Formula  Symmetry  System  Functional  Remark  Result
rutile modification of TiO<sub>2</sub>  -  (101) film clamped to the lattice of MoO2, space group P1, the ideal rutile cell's axes, single domain at 0 K and fixed strain  LDA  the same calculation in r2SCAN+rVV10 missed its lab check; r2SCAN+rVV10 missed a lab check of how strain shifts anatase's soft mode; undoped rutile TiO2 comes out much too soft  polarization induced by 1 MV/cm (normal to the film, in the softer sense) 14.37 μC/cm²; energy density stored at 1 MV/cm (normal to the film, in the softer sense) 7.46 J/cm³
GaN in the NaCl (B1) structure containing 4.17% calcium and 4.17% titanium on the metal sites  -  stress-free, one quasi-random Ga44Ca2Ti2N48 cell  r2SCAN  not checked against measurements  lattice constant a 4.252 Å
Pca21-phase Hf<sub>0.5</sub>Zr<sub>0.5</sub>O<sub>2</sub> doped with 12.5% La and 6.25% Ce (cation-site basis) and containing 3.12% compensating O vacancies (O-site basis)  -  stress-free, one quasi-random Hf13Zr13La4Ce2O62 cell  r2SCAN  not checked against measurements; the polar phase is strongly distorted  mean optical permittivity 4.93
the gas-phase dissociative ionization e⁻ + InMe2(NC4H8) → InMe2 + NC4H8⁺ (rearranged) + 2 e⁻  -  ligand: pyrrolidino  r2SCAN-D4//ωB97X-D3(BJ)  not checked against measurements  thermochemical threshold energy at 0 K 7.76 eV
the reaction SiFI2* → SiI2* + F* on Si-terminated hexagonal MoSi2(10-11)  -  -  RPBE//rev-vdW-DF2  not checked against measurements; an adsorbate has partly split; the surface itself rearranges  reaction energy (each species adsorbed separately) -0.23 eV
clean Pt(111) surface  -  one impact of a neutral 4 eV Xe atom, incident at 45° from the normal, on a line that passes 1.17 Å from Pt at the top and 1.94 Å from Pt at the top, slab at 0 K, depths below the host's highest atom, negative above it  r2SCAN molecular dynamics  one trajectory, not a mean  distance from the projectile to its nearest atom (at 1.3 fs) 4.47 Å; distance from the projectile to its nearest atom (at 27.2 fs) 4.04 Å; distance from the projectile to its nearest atom (at 53.6 fs) 3.57 Å; distance from the projectile to its nearest atom (at 80.2 fs) 3.15 Å; distance from the projectile to its nearest atom (at 107.7 fs) 2.80 Å; distance from the projectile to its nearest atom (at 137.3 fs) 2.35 Å
formation of RuH(CH<sub>2</sub>CHCHCH<sub>2</sub>)(SiH<sub>3</sub>)(CO)<sub>2</sub> from Ru(CH<sub>2</sub>CHCHCH<sub>2</sub>)(CO)<sub>2</sub> and SiH<sub>4</sub> by gas-phase oxidative addition  -  -  transition-state theory with Eckart tunneling on ωB97M-V//ωB97X-D3(BJ)  this method missed its lab check on rates; in ωB97M-V at 300 °C it's limited by collisions, so only an upper bound; a far lower saddle may exist; overstated, as the saddle lies below the reactants; may be far slower at low pressure  log10 of the reaction probability per collision (100 °C, high-pressure limit) 0.0; log10 of the reaction probability per collision (200 °C, high-pressure limit) 0.0; log10 of the reaction probability per collision (300 °C, high-pressure limit) 0.0; log10 of the reaction probability per collision (400 °C, high-pressure limit) 0.0
dissociation of adsorbed HCO into adsorbed CH and an adsorbed O atom on Ni-terminated δ-Ni<sub>2</sub>Si(100) (axes b < a < c)  -  -  harmonic transition-state theory on rev-vdW-DF2  this method missed its lab check on barriers  log10 of the forward rate constant in s⁻¹ (200 °C) 2.1; log10 of the forward rate constant in s⁻¹ (300 °C) 3.9; log10 of the forward rate constant in s⁻¹ (400 °C) 5.3; log10 of the backward rate constant in s⁻¹ (300 °C, per site at unit coverages) 3.0
surface reaction BH<sub>2</sub>N(C(CH<sub>3</sub>)(NCH<sub>3</sub>))(CH<sub>3</sub>)(ads) → Me-amd(ads) + BH<sub>2</sub>(ads) on Cu(111)  -  Me-amd: N,N'-dimethylacetamidinate  RPBE//rev-vdW-DF2  the reactant is unbound in this method, so this means little  activation barrier from the adsorbed reactant 1.11 eV
gas-phase DEA pathway from MgCl(NCO) to the fragment anion NCO⁻ and its neutral counterpart MgCl  -  -  B2GP-PLYP-D3(BJ)//ωB97X-D3(BJ)  not checked against measurements  thermochemical threshold energy at 0 K 1.20 eV
gaseous CoH(chd)  -  name: (1,3-cyclohexadiene)hydridocobalt  binary-encounter-Bethe (BEB) theory on Hartree-Fock orbitals with an ωB97M-V threshold  not checked against measurements; Hartree-Fock's electronic state may differ from DFT's  total electron-impact ionization cross section at 8 eV 0.0465 Å²; total electron-impact ionization cross section at 10 eV 0.428 Å²; total electron-impact ionization cross section at 12 eV 1.17 Å²; total electron-impact ionization cross section at 15 eV 2.66 Å²; total electron-impact ionization cross section at 20 eV 5.84 Å²; total electron-impact ionization cross section at 30 eV 10.8 Å²
cubic Rh  Fm-3m  randomly located nitrogen interstitial defects (N_i), 5.8 per 100 lattice sites  PBEsol  -  density 12.4 g/cm³; volume change from the perfect crystal with as many sites (uncertain by 0.5 points or more) 3.6 %